Simulation summary

Q: What does r2SCAN with semicore states give for an O atom (bonded to 3 Ga at 1.80 to 1.99 Å) in amorphous InGaZnO4 (cooled at 270 K/ps) (defect-free, quenched sample 7) (remark: such values missed their lab check; a learned potential made the glass)?
A: The quadrupole coupling C_Q of ¹⁷O is 4.50 MHz.

Task: estimate the LAK on r2SCAN geometries result for an O atom (bonded to 2 Ga and 1 Zn at 1.84 to 1.97 Å) in amorphous In-Ga-Zn oxide (In:Ga:Zn = 2:2:1) (defect-free, quenched sample 2) (remark: such values missed their lab check; a learned potential made the glass).
Answer: quadrupole coupling C_Q of ¹⁷O 5.23 MHz

Task: estimate the LAK on r2SCAN geometries result for an O atom (bonded to 3 In and 1 Zn; 3.35 Å from the defect) at an O vacancy holding one H (charge +1; as H on metal; the missing O was bonded to 3 In and 1 Zn; nearest metals In at 2.1 Å, In at 2.2 Å, Zn at 2.4 Å, In at 2.8 Å and In at 3.4 Å) in a-In–Ga–Zn–O with cation ratio In:Ga:Zn = 10:1:1 (remark: such values missed their lab check; a learned potential made the glass).
Answer: quadrupole coupling C_Q of ¹⁷O 2.24 MHz

Task: estimate the LAK on r2SCAN geometries result for an O atom (bonded to 3 Zn; 2.01 Å from the defect) at interstitial H (charge +1; as a hydroxyl; nearest metals Ga at 2.4 Å, Ga at 2.5 Å, Zn at 2.8 Å, Zn at 2.9 Å and Zn at 3.3 Å) in a-Ga-Zn-O (cation ratio Ga:Zn = 2:1) (remark: such values missed their lab check; a learned potential made the glass; includes a lasting rearrangement of the glass; the sign means little, as η is near 1).
Answer: quadrupole coupling C_Q of ¹⁷O -2.35 MHz

Task: estimate the HSE06 on r2SCAN geometries result for an O atom (bonded to 2 Ga and 1 Zn; 2.67 Å from the defect) at an O vacancy holding one H (charge +1; as H on metal; the missing O was bonded to 1 In, 2 Ga and 1 Zn; nearest metals Ga at 1.8 Å, In at 2.0 Å, Ga at 2.5 Å, Zn at 2.6 Å and Ga at 3.7 Å) in a-In–Ga–Zn–O with cation ratio In:Ga:Zn = 1:2:1 (remark: such values missed their lab check; a learned potential made the glass).
Answer: quadrupole coupling C_Q of ¹⁷O 5.04 MHz

Q: What does r2SCAN meta-GGA give for an O atom (bonded to 2 Ga and 1 Zn; 2.92 Å from the defect) at interstitial H (charge -1; as H on metal; nearest metals Ga at 1.6 Å, In at 2.4 Å, Zn at 2.9 Å, Ga at 2.9 Å and Ga at 3.0 Å) in amorphous In-Ga-Zn oxide (In:Ga:Zn = 1:3:6) (remark: such values missed their lab check; a learned potential made the glass; usually not the lowest form at this charge)?
A: The quadrupole coupling C_Q of ¹⁷O is 5.28 MHz and the field-gradient asymmetry η is 0.29.

Task: estimate the HSE06 on r2SCAN geometries result for an O atom (bonded to 3 In and 1 Ga; 3.84 Å from the defect) at interstitial H (charge -1; as a hydroxyl; nearest metals Ga at 2.4 Å, Ga at 2.5 Å, In at 2.7 Å, In at 2.7 Å and Ga at 2.7 Å) in a-In-Ga-O (cation ratio In:Ga = 1:1) (remark: such values missed their lab check; a learned potential made the glass; metals trap two of the electrons, and in HSE06 such forms are almost never as stable as charge +1; includes a lasting rearrangement of the glass).
Answer: quadrupole coupling C_Q of ¹⁷O -2.48 MHz

Task: estimate the LAK on r2SCAN geometries result for an O atom (bonded to 3 In and 1 Zn; 3.88 Å from the defect) at an O vacancy holding one H (charge -1; as H on metal; the missing O was bonded to 1 In, 1 Ga and 2 Zn; nearest metals Zn at 1.4 Å, Ga at 1.6 Å, Zn at 2.3 Å, In at 2.4 Å and Ga at 3.4 Å) in a-In–Ga–Zn–O with cation ratio In:Ga:Zn = 1:3:2 (remark: such values missed their lab check; a learned potential made the glass; it may ionize in a larger cell; metals trap two of the electrons, and in HSE06 such forms are almost never as stable as charge +1).
Answer: quadrupole coupling C_Q of ¹⁷O 1.46 MHz